Calculated properties

FrCsAgAlCl6 [F-43m] / HSE06 / theoretical minimum vertical band gap 3.768 eV
Al$_2$NP [R3m], -4.5% (0001) biaxial strain, out-of-plane dimension fixed / LDA / ΔE vs. the undeformed cell 49.54 meV atom⁻¹ / average of the two in-plane principal stresses (tension taken as positive) -12.60 GPa
TiTa2Ge2Si4 [C222] / PBEsol / theoretical electronic band gap 0.00 eV
Al$_3$B$_2$P$_3$As$_2$ [R3m], +1.5% (0001) biaxial strain, out-of-plane dimension fixed / HSE06 / theoretical minimum vertical band gap 1.281 eV / ΔE vs. the undeformed cell 5.570 meV atom⁻¹ / average of the two in-plane principal stresses (tension taken as positive) 3.259 GPa
ordered Hf$_{0.5}$Zr$_{1.5}$Pd [P4mm] / r²SCAN+SOC / density of electronic states g(E) within roughly 0.2 eV on either side of the Fermi level 0.644 states/eV per atom
InSbS$_4$ [P2/m], uniaxially strained by -1.5% along [010], zero transverse strain / rVV10 (remark: doubtful: it relaxed to a cell whose proportions differ from the given one's by over 8%) / lowest Γ-point phonon frequency excluding acoustic modes (imaginary reported as negative) 64.50 cm⁻¹
Cu$_5$Ge [R32] / r2SCAN / c-axis resistivity–mean free path product 11.79 10⁻¹⁶ Ω m²
CuAgHgSnS4 [I-4] / LDA / lowest Γ-point phonon frequency excluding acoustic modes (imaginary reported as negative) 34.83 cm⁻¹
Li5Cu [P4/mmm], on the lattice of Ag5Cu / r2SCAN / density of electronic states g(E) within roughly 0.2 eV on either side of the Fermi level 0.386 states/eV per atom
Na$_2$CsNbO$_4$ [I-42m] / r²SCAN+D3(BJ) / average electron effective mass 0.63 mₑ
SrCaPt$_2$Ga [Imm2] / WC / density of electronic states g(E) within roughly 0.2 eV on either side of the Fermi level 0.399 states/eV per atom
VRuPt2 [P4/mmm], on the lattice of VFePt2 / MS0 / density of electronic states g(E) within roughly 0.2 eV on either side of the Fermi level 0.920 states/eV per atom / ⟨v$_F$⟩ 3.268 10⁵ m/s
ErInCu$_4$ [F-43m] / r2SCAN / magnetization M 0.50 μ_B/atom
Mo$_2$P$_3$ [P-6m2], biaxial ε$_∥$ = +0.75%, (0001) plane / PBEsol / lowest Γ-point phonon frequency excluding acoustic modes (imaginary reported as negative) 143.3 cm⁻¹
barium sulfate [I4$_1$/amd] / PBEsol / average electron effective mass 0.52 mₑ
ScIrGa$_2$ [Cmcm], under 1.5 GPa / HISS / lowest Γ-point phonon frequency excluding acoustic modes (imaginary reported as negative) 73.56 cm⁻¹